Computed values

Compound; Symmetry; Theory; Remark; Energy of mixing from W3MoS8 and W3MoO8 in the Pmm2 structure [meV/atom]
monoclinic MoW3S4O4; Pm; r2SCAN; doubtful: it includes the strain energy of another functional's geometry; 46.20